Computed values

When rhombohedral YGaO₃ (R32, no. 155) is calculated with r2SCAN meta-GGA, the mass density is 5.703 g/cm^3, the mean nearest-neighbour (NN) spacing is 2.062 Å, the unit-cell edge length a is 5.409 Å, the c-axis length is 14.25 Å and the mean distance between the yttrium site and the 6 closest atoms is 2.269 Å. When orthorhombic Sr₂AgAuCu₂Si₄ (C222, no. 21) is calculated with DFT (PBEsol), the mass density is 6.572 g/cm^3, the mean nearest-neighbour (NN) spacing is 2.602 Å, the unit-cell edge length a is 5.995 Å, the lattice parameter b is 10.09 Å, the c-axis length is 6.012 Å and the mean bond length at the Au site for 4-fold coordination is 2.490 Å. When orthorhombic AlB₂As₃ (Imm2, no. 44) is calculated with r2SCAN meta-GGA, the mass density is 4.585 g/cm^3, the mean nearest-neighbour (NN) spacing is 2.141 Å, the unit-cell edge length a is 3.559 Å, the lattice parameter b is 10.79 Å, the c-axis length is 5.157 Å and the mean distance between the aluminum site and the 4 closest atoms is 2.409 Å. We ran HSE06 hybrid DFT on tetragonal NaRbS (P4₂/mmc, no. 131) and found that its mass density is 2.391 g/cm^3, its mean nearest-neighbour (NN) spacing is 3.165 Å, its unit-cell edge length a is 5.181 Å, its c-axis length is 7.269 Å and its mean distance between the sodium site and the 4 closest atoms is 3.165 Å. We ran r2SCAN meta-GGA on tetragonal Ca₃SbBr₂Cl (P4/mmm, no. 123) and found that its mass density is 3.274 g/cm^3, its mean nearest-neighbour (NN) spacing is 3.010 Å, its unit-cell edge length a is 6.021 Å, its c-axis length is 6.118 Å, its mean bond length at the Br site for 4-fold coordination is 3.035 Å and its mean bond length at the Cl site for 4-fold coordination is 3.010 Å. We ran r2SCAN meta-GGA on tetragonal FeRhAl₂ (P4/mmm, no. 123) and found that its mass density is 7.161 g/cm^3, its mean nearest-neighbour (NN) spacing is 2.496 Å, its unit-cell edge length a is 2.907 Å, its c-axis length is 5.839 Å and its mean distance between the rhodium site and the 14 closest atoms is 2.719 Å. When orthorhombic ZnCdHfO₄ (Amm2, no. 38) is calculated with r2SCAN meta-GGA, the mass density is 7.748 g/cm^3, the mean nearest-neighbour (NN) spacing is 2.022 Å, the unit-cell edge length a is 3.259 Å, the lattice parameter b is 5.757 Å, the c-axis length is 9.601 Å and the mean bond length at the Zn site for 4-fold coordination is 2.038 Å. We ran DFT (PBEsol) on rhombohedral KHSe (R3m, no. 160) and found that its mass density is 2.681 g/cm^3, its mean nearest-neighbour (NN) spacing is 1.973 Å, its unit-cell edge length a is 5.093 Å, its c-axis length is 9.850 Å and its mean distance between the potassium site and the 3 closest atoms is 2.946 Å. We ran DFT (PBEsol) on monoclinic Na₂HgSnSSe₃ (Cm, no. 8) and found that its mass density is 4.485 g/cm^3, its mean nearest-neighbour (NN) spacing is 2.558 Å, its unit-cell edge length a is 8.252 Å, its lattice parameter b is 8.392 Å, its c-axis length is 7.844 Å and its ∠(a, c) of the conventional cell is 120.2 degrees. When rhombohedral magnesium metastannate (R32, no. 155) is calculated with r2SCAN meta-GGA, the mass density is 5.641 g/cm^3, the mean nearest-neighbour (NN) spacing is 2.040 Å, the unit-cell edge length a is 5.241 Å, the c-axis length is 14.18 Å and the mean distance between the tin site and the 6 closest atoms is 2.082 Å. When Zr2OS (P63/mmc) is calculated with r2SCAN meta-GGA, the mass density is 6.521 g/cm^3, the mean nearest-neighbour (NN) spacing is 2.416 Å, the unit-cell edge length a is 3.234 Å, the c-axis length is 12.96 Å and the mean distance between the oxygen site and the 6 closest atoms is 2.355 Å. When cubic ZrCuAuZn (F4̄3m, no. 216) is calculated with r2SCAN meta-GGA, the mass density is 10.61 g/cm^3, the mean nearest-neighbour (NN) spacing is 2.767 Å, the unit-cell edge length a is 6.391 Å and the mean distance between the copper site and the 12 closest atoms is 2.910 Å. When cubic SrPdCd₄ (F4̄3m, no. 216) is calculated with r2SCAN meta-GGA, the mass density is 7.975 g/cm^3, the mean nearest-neighbour (NN) spacing is 3.015 Å, the unit-cell edge length a is 8.124 Å and the mean distance between the cadmium site and the 6 closest atoms is 2.872 Å. We ran r2SCAN meta-GGA on cubic W₇Ge (Pm3̄, no. 200) and found that its mass density is 17.85 g/cm^3, its mean nearest-neighbour (NN) spacing is 2.581 Å, its unit-cell edge length a is 5.019 Å and its d_avg (W site to first-shell neighbours) is 2.903 Å. We ran r2SCAN meta-GGA on orthorhombic Zr₃Ru (Immm, no. 71) and found that its mass density is 7.739 g/cm^3, its mean nearest-neighbour (NN) spacing is 2.798 Å, its unit-cell edge length a is 3.336 Å, its lattice parameter b is 4.906 Å, its c-axis length is 9.827 Å and its mean distance between the zirconium site and the 8 closest atoms is 3.026 Å. We ran DFT (PBEsol) on Ba2PdPtTe2 (Pc) and found that its mass density is 8.160 g/cm^3, its mean nearest-neighbour (NN) spacing is 2.932 Å, its unit-cell edge length a is 6.497 Å, its lattice parameter b is 6.498 Å, its c-axis length is 8.650 Å and its ∠(a, c) of the conventional cell is 112.1 degrees.